DFT results

r2SCAN meta-GGA run on Al₄AsGa₂N₅ (space group P3m1) finished: density of states within about 0.4 eV of the Fermi level = 0.151 states/eV per atom
r2SCAN meta-GGA run on Co₃GeY₃ (space group Cmcm) finished: density of states within about 0.4 eV of the Fermi level = 1.057 states/eV per atom, shear modulus (Hill average) = 30.37 GPa, Young's modulus (Hill average) = 82.60 GPa, Poisson's ratio (Hill average) = 0.360, longitudinal speed of sound in a polycrystal = 4.569 km/s, transverse speed of sound in a polycrystal = 2.138 km/s
r2SCAN meta-GGA run on AlCu₃GaHf₂Ni (space group P3m1), (0001) plane strained biaxially by +2.25% finished: density of states within about 0.4 eV of the Fermi level = 0.388 states/eV per atom, mean in-plane stress, positive in tension = 6.546 GPa
vdW-DF2 run on Cr₃MnSe₈ (space group R-3m), (0001) plane strained biaxially by -1.5% finished: density of states within about 0.4 eV of the Fermi level = 0.517 states/eV per atom, spin polarisation near the Fermi level = 65.17 %, largest spin moment on one atom = 2.929 μB
r2SCAN meta-GGA run on As₆Cu₆Hf₂Ta (space group P-31m), (11-20) plane strained biaxially by -1.5% finished: density of states within about 0.4 eV of the Fermi level = 0.341 states/eV per atom, energy relative to the unstrained cell = 4.446 meV/atom, mean in-plane stress, positive in tension = -2.811 GPa
rev-vdW-DF2 run on cuprous hexafluoroantimonate (space group P3m1) finished: density of states within about 0.4 eV of the Fermi level = 0.253 states/eV per atom, spin polarisation near the Fermi level = -37.50 %, largest spin moment on one atom = 0.659 μB
HSE06 hybrid DFT run on BaGa₆ (space group Cmcm) finished: density of states within about 0.4 eV of the Fermi level = 0.281 states/eV per atom
optB88-vdW run on C4H9Sb7 (space group P21/m) (remark: doubtful: the cells may differ in a second way, such as a distortion that only some of them made, so their differences needn't come from the stated change) finished: density of states within about 0.4 eV of the Fermi level = 0.147 states/eV per atom
r2SCAN-L run on GeNi₃Ru₃Si₅ (space group P4mm) finished: density of states within about 0.4 eV of the Fermi level = 0.452 states/eV per atom
mTASK run on Ir₄Mg₂Si₄Sr (space group I-42m), [100] axis strained uniaxially by -1% finished: density of states within about 0.4 eV of the Fermi level = 0.342 states/eV per atom
HSE06 hybrid DFT run on La2Fe4AsPN2 (space group Amm2), spins ferromagnetic (remark: doubtful: it relaxed to a cell whose proportions differ from the given one's by over 8%) finished: density of states within about 0.4 eV of the Fermi level = 0.177 states/eV per atom, spin polarisation near the Fermi level = -68.27 %, largest spin moment on one atom = 3.251 μB
HSE06 hybrid DFT run on Ru₂Se₇Sr₃ (space group I4/mmm) finished: density of states within about 0.4 eV of the Fermi level = 0.441 states/eV per atom
r2SCAN-L run on ordered Si₃.₅Ge₀.₅C₃ (space group R3m), at 2 GPa (remark: doubtful: the average over energy may be far from the value at the Fermi level itself, and can even change the other way) finished: density of states within about 0.4 eV of the Fermi level = 0.119 states/eV per atom
DFT-LDA run on Ta2TiNb3C6 (space group P3m1) finished: density of states within about 0.4 eV of the Fermi level = 0.462 states/eV per atom
DFT-LDA run on AsHf₄Ni (space group P4/mcc) finished: density of states within about 0.4 eV of the Fermi level = 0.883 states/eV per atom
DFT (PBEsol) run on NiPd (space group Cmcm), ferromagnetic order finished: density of states within about 0.4 eV of the Fermi level = 1.586 states/eV per atom, spin polarisation near the Fermi level = -60.80 %, largest spin moment on one atom = 0.799 μB
r2SCAN meta-GGA run on Ag₆Al₅Ti (space group Cmmm), (001) plane strained biaxially by +1% finished: density of states within about 0.4 eV of the Fermi level = 0.409 states/eV per atom, energy relative to the unstrained cell = 0.960 meV/atom, mean in-plane stress, positive in tension = 0.829 GPa
OFR2 run on gamma-Cu₉In₄, at 10 GPa finished: density of states within about 0.4 eV of the Fermi level = 0.178 states/eV per atom
r2SCAN meta-GGA run on C₂SiTi₃ (space group P6₃/mmc), at 6 GPa finished: density of states within about 0.4 eV of the Fermi level = 0.294 states/eV per atom
rev-vdW-DF2 run on ordered MoPtSe₃.₅Te₀.₅ (space group P3m1) finished: density of states within about 0.4 eV of the Fermi level = 0.550 states/eV per atom
DFT (PBEsol) run on C₅Ge₃Sn₄ (space group P3m1) finished: density of states within about 0.4 eV of the Fermi level = 0.245 states/eV per atom
AM05 run on S₄Se₄Ti₃W (space group R3m) finished: density of states within about 0.4 eV of the Fermi level = 0.474 states/eV per atom
DFT-LDA run on Nb2Ni (space group Cmmm), Cmmm order finished: density of states within about 0.4 eV of the Fermi level = 1.102 states/eV per atom
HSE06 hybrid DFT run on Mn6Fe3Co2Ni (space group Cm), +1% biaxial strain in the (001) plane finished: density of states within about 0.4 eV of the Fermi level = 0.751 states/eV per atom, energy relative to the unstrained cell = 3.592 meV/atom, mean in-plane stress, positive in tension = 5.598 GPa
DFT (PBEsol) run on Co₃Ga₂Ge (space group Cmmm), spins antiparallel between neighbouring (100) planes finished: density of states within about 0.4 eV of the Fermi level = 0.744 states/eV per atom, largest spin moment on one atom = 0.000 μB, energy relative to the ferromagnetic start = 21.35 meV per Co atom
r2SCAN meta-GGA run on Co₂Fe₅Ni₅ (space group C2/m) finished: density of states within about 0.4 eV of the Fermi level = 0.648 states/eV per atom, spin polarisation near the Fermi level = -59.42 %, largest spin moment on one atom = 3.044 μB
r2SCAN+rVV10 run on ordered SnW₀.₅Mo₀.₅Se₄ (space group P3m1), shear strain of +2.25% between the [0001] and [1-100] directions finished: density of states within about 0.4 eV of the Fermi level = 0.233 states/eV per atom
r2SCAN-L run on PbAs (space group C2/m), -3% uniaxial strain along [001] finished: density of states within about 0.4 eV of the Fermi level = 0.191 states/eV per atom
vdW-DF-cx run on La4SbSe2S (space group Fmmm) finished: density of states within about 0.4 eV of the Fermi level = 0.557 states/eV per atom
HSE06 hybrid DFT run on MnPd₉Ta₂ (space group P4/mmm) finished: density of states within about 0.4 eV of the Fermi level = 0.342 states/eV per atom, spin polarisation near the Fermi level = 11.00 %, largest spin moment on one atom = 4.584 μB
DFT (PBEsol) run on Mn₂Zn₃Zr (space group P4/mmm) finished: density of states within about 0.4 eV of the Fermi level = 0.670 states/eV per atom, largest spin moment on one atom = 3.251 μB
r2SCAN+D4 run on Sb3Ga3N5As (space group P3m1), at 3 GPa finished: density of states within about 0.4 eV of the Fermi level = 0.214 states/eV per atom